Calculations on Cu₄SI₂ (#5) with r2SCAN+D4 yield a density of 5.86 g/cm3.
With r2SCAN, we obtain for silver antimonate (#227) a density of 6.78 g/cm3, a ΔE vs. competing phases of -54 meV atom⁻¹ and an atomization energy per atom of 3.94 eV per atom.
Calculations on CaMgH (P4/nmm) with r2SCAN yield a density of 1.73 g/cm3, a ΔE vs. competing phases of 63 meV atom⁻¹, an atomization energy per atom of 2.38 eV per atom and a density of states at the Fermi level of 0.38 per eV per atom.
With r2SCAN+rVV10, we obtain for Nb₂MoAsTe₃ (#11) a density of 7.50 g/cm3, a ΔE vs. competing phases of 67 meV atom⁻¹, an atomization energy per atom of 4.78 eV per atom and a density of states at the Fermi level of 0.47 per eV per atom.